Computed values

r2SCAN gives a (110) thin film of La-Cu compound LaCu2 (≈13 Å thick, Cu → Au substitution at the outermost Cu sites) a density of states within about 0.2 eV of the Fermi level of 0.673 states/eV per atom.

mBEEF predicts that titanium hafnium molybdenum carbide (Ti2HfMoC4) (space group C2/m) has a theoretical band gap of 0.00 eV.